crystal	space group	case	theory	remark	surface energy [J/m²]
orthorhombic Pd₇SnP₂ (110) surface	#69	thickness t = 4.0 Å	AM05	doubtful: it includes the strain energy of another functional's geometry	1.37
GaB2P3	Imm2	(100) surface, 8.4 Å film	SevenNet-l3i5 (machine-learned potential)	-	0.99
monoclinic Nb₄Ru₅Ni (110) surface	#12	thickness t = 8.0 Å	r2SCAN	-	2.75
monoclinic La₂Rh₂Zn (001) surface	#15	thickness t = 3.8 Å	HSE06	doubtful: it includes the strain energy of another functional's geometry	1.12